According to r2SCAN, Pd6AgZn (C2/m) has a nearest neighbours (Pd–Zn) of 2.68 Å, a nearest neighbours (Pd–Pd) of 2.70 Å and a nearest neighbours (Pd–Ag) of 2.79 Å.
According to r2SCAN, TmNiGe3 (Cmmm) has a formation energy of -0.6 eV per atom.
According to r2SCAN, SrZnGe (P6_3/mmc) has an interband ε2 (0.5 eV) of 5.2, an interband ε2 (0.75 eV) of 0.89, an interband ε2 (1 eV) of 0.19, an interband ε2 (1.25 eV) of 14, an interband ε2 (1.5 eV) of 22 and an interband ε2 (2 eV) of 27.
According to HSE06, Y2ZnPdO6 (P2_1/c) has a calculated least direct gap of 3.12 eV and a calculated band gap with spin-orbit coupling of 3.10 eV.